- GeCrTe3, neutral Te-on-Cr antisite in a sheet, 30-atom cell: DFT-HSE06 (remark: doubtful: the step to a band edge, which was taken from another method's bands, may not hold here) calculated gap between filled and empty levels 0.000 eV
- ordered WSe$_{1.25}$Te$_{0.75}$ (space group #156), point defect I$_{Se}$ (site 3 of 5), 20% I substitution: DFT-HSE06 calculated gap between filled and empty levels 0.000 eV
- In$_{4}$P$_{2}$AsSb (space group #6): TPSS calculated gap between filled and empty levels 0.020 eV
- zirconium silicon sulfide (space group #129), point defect O$_{S}$, 1 out of 8: DFT-HSE06 calculated gap between filled and empty levels 0.000 eV
- niobia, point defect Va$_{Nb}$ (q = 0) (5-fold site) in a sheet, 28-atom supercell: DFT-HSE06 calculated gap between filled and empty levels 0.722 eV, net spin moment of the cell 3 μB, largest spin moment on one atom 0.688 μB
- Cd$_{6}$S$_{5}$Se (space group #156), point defect As$_{S}$ (site 5 of 5), 20% As substitution: DFT-HSE06 (remark: doubtful: the step to a band edge, which was taken from another method's bands, may not hold here) calculated gap between filled and empty levels 0.000 eV
- GeSb$_{2}$STe$_{3}$ (space group #160), point defect As$_{Sb}$ (next to 6 Te), 1 out of 8: DFT (LDA) calculated gap between filled and empty levels 0.122 eV
- tetradymite-type Sb2SeTe2 (space group R-3m): PBE+D3(BJ) (remark: doubtful: the k-points may have missed a band edge, or a crossing of bands) calculated gap between filled and empty levels 0.082 eV
- Ti$_{3}$SrBa$_{2}$O$_{9}$ (space group #99), point defect Ni$_{Ti}$ (site 1 of 3), 1 out of 6: r2SCAN0 calculated gap between filled and empty levels 2.084 eV
- ZnCu$_{2}$GeTe$_{4}$ (space group #121), point defect Mn$_{Cu}$, 1 out of 8: DFT-r2SCAN (remark: doubtful: the moment doesn't fit the electron count, so bands are partly filled on this k-mesh) calculated gap between filled and empty levels 0.000 eV
- Sn$_{4}$GeS$_{3}$Te$_{2}$ (space group #8): DFT-PBEsol calculated gap between filled and empty levels 0.053 eV
- HgLiP (space group #160), with +3% equibiaxial strain applied parallel to (111): WC calculated gap between filled and empty levels 0.059 eV
- HgCd$_{5}$Se$_{2}$Te$_{4}$ (space group #156), point defect Bi$_{Se}$ (site 2 of 2), 1 out of 6: PBE+D3(BJ) (remark: doubtful: the moment doesn't fit the electron count, so bands are partly filled on this k-mesh) calculated gap between filled and empty levels 0.000 eV
- W3MoTe8 (space group P-6m2), As substituting for Te (site 1 of 4), 12.5% As: PBEsol0 calculated gap between filled and empty levels 0.000 eV
- GeBiSb$_{3}$Te$_{7}$ (space group #156): DFT (LDA) calculated gap between filled and empty levels 0.186 eV
- NiMnF$_{4}$ (space group #65): PBE0 calculated gap between filled and empty levels 4.982 eV, largest spin moment on one atom 4.200 μB
- AlGa$_{2}$In$_{3}$N$_{6}$ (space group #156), point defect Sn$_{Ga}$ (site 2 of 2), 1 out of 6: DFT-PBEsol calculated gap between filled and empty levels 0.000 eV
- AgCuS (space group Pnma), Mn substituting for Cu, 25% Mn: DFT-PBEsol (remark: doubtful: the moment doesn't fit the electron count, so bands are partly filled on this k-mesh) calculated gap between filled and empty levels 0.000 eV
- ordered Si$_{0.5}$Ge$_{0.25}$Sn$_{0.25}$ (space group #115), with +2.4% equibiaxial strain applied parallel to (001): DFT-PBE calculated gap between filled and empty levels 0.055 eV
- tetragonal InTe (space group I4/mcm), Al substituting for In (4-fold site), 25% Al: DFT (LDA) calculated gap between filled and empty levels 0.093 eV
- strontium digermanide (space group #164), point defect Ba$_{Sr}$, 1 out of 9: DFT-PBE calculated gap between filled and empty levels 0.000 eV
- SnGe15 (space group P3m1), neutral Ge vacancy (site 6 of 15), 48-atom cell: DFT-HSE06 (remark: doubtful: the moment doesn't fit the electron count, so bands are partly filled on this k-mesh) calculated gap between filled and empty levels 0.000 eV, net spin moment of the cell 0.981 μB, largest spin moment on one atom 0.100 μB
- ZnCdMg$_{2}$Te$_{4}$ (space group #6): DFT-PBEsol (remark: doubtful) calculated gap between filled and empty levels 1.231 eV
- Hg6SSe2Te3 (space group P3m1), neutral Hg vacancy (site 6 of 6), 36-atom cell: WC calculated gap between filled and empty levels 0.000 eV